Calculated properties

an extra Ba atom in amorphous Al2O3, charge +2, mean over cells by r²SCAN (remark: a learned potential made the glass) -> Bader charge of Ba at the migration saddle point 1.50 e, net spin moment at the transition state of migration 0 μ_B, NN distance of Ba (migration transition state, TS) 2.35 Å, E_strain of the glass (transition state of migration) 5.03 eV